- CoAuIn [P3m1], (11-20) surface, 4.4 Å film: HSE06 (remark: doubtful: it includes the strain energy of another functional's geometry) surface energy 0.6 J/m²
- NbWMo4 [Cmm2], (100) surface, 9.5 Å film: HSE06 (remark: doubtful: it includes the strain energy of another functional's geometry) surface energy 3.7 J/m²